crystal  space group  theory  result
Ca2PtZn3Ga4  P-4m2  r²SCAN  unscreened plasma energy of the conduction electrons 5.96 eV; lowest unscreened intraband plasma energy over electric-field directions 4.76 eV; position of the lowest plasmon resonance 13.26 eV; quasi-static Q_LSPR (−ε_1/ε_2) at 633 nm 1.1; percentage of solar radiation absorbed by an opaque slab 31 %; visible light transmittance of a 10 nm film 34 %
NpPaPu2S4  P2/m  r²SCAN  ΔH_f -2.05 eV/atom